DFT results

According to PBEsol on HSE06 geometries, Mg on Ga's site next to a vacancy of O in beta-Ga2O3 in C2/m (charge 0, spin 1/2, on the O site with 3 Ga at a mean 1.91 Å and the Ga site with 6 O at a mean 2.00 Å, about C1 symmetry) (remark: this charge is never the stable one) has a net unpaired spin on all gallium atoms combined of 0.56 electrons, a net unpaired spin on all magnesium atoms combined of 0.05 electrons and a net unpaired spin on all oxygen atoms combined of 0.39 electrons.
At the HSE06 level, N on O's site next to a vacancy of Zn in InGaZnO4 in P2/m (Ga and Zn ordered in rows, charge -2, spin 1/2, on the O site with 2 Ga and 2 Zn at a mean 2.03 Å, about Cs symmetry) shows a net unpaired spin on all gallium atoms combined of -0.01 electrons, a net unpaired spin on all indium atoms combined of 0.00 electrons, a net unpaired spin on all nitrogen atoms combined of 0.91 electrons, a net unpaired spin on all oxygen atoms combined of 0.10 electrons and a net unpaired spin on all zinc atoms combined of 0.00 electrons.
According to PBEsol on HSE06 geometries, a nickel interstitial in hexagonal GaN (charge state +2, S = 1, approximately C_3v symmetry) has a net unpaired spin on all gallium atoms combined of 0.09 electrons, a net unpaired spin on all nitrogen atoms combined of 0.66 electrons and a net unpaired spin on all nickel atoms combined of 1.25 electrons.